In_{Pb} (site 2 of 4) in monoclinic Pb6SSe5 in P2/m, no. 10 (8.33% In substitution) was studied in HSEsol (remark: doubtful), where its total magnetic moment per cell equals 0.000 Bohr magnetons and its largest on-site spin moment equals 0.000 Bohr magnetons.
Fe substituting for Mo in 3R-MoTe2 in R3m (25% Fe) was studied in rev-vdW-DF2, where its total magnetic moment per cell equals 2 Bohr magnetons and its largest on-site spin moment equals 1.938 Bohr magnetons.